First-principles data

According to HSE06+D3(BJ), YCu2P2Te2O4 in I4/mmm has an electronic DOS in a window of about ±0.4 eV centered on the Fermi energy of 0.179 states/eV per atom.

According to r2SCAN, Cu7O12Sr in Im-3 has an electronic DOS in a window of about ±0.4 eV centered on the Fermi energy of 0.466 states/eV per atom.

At the r2SCAN+D3(BJ) level, S5Sn3Te3Ti in P3m1 shows an electronic DOS in a window of about ±0.4 eV centered on the Fermi energy of 0.312 states/eV per atom.

According to vdW-DF2, Re13Fe3 in Amm2 (on the lattice of Mn13Fe3) has an electronic DOS in a window of about ±0.4 eV centered on the Fermi energy of 0.737 states/eV per atom.